Y4PtAuSe2 (P2/m) / r2SCAN+rVV10 / D(EF) 0.38 per eV per atom / bare Sommerfeld coefficient 7.12 mJ/(mol K²)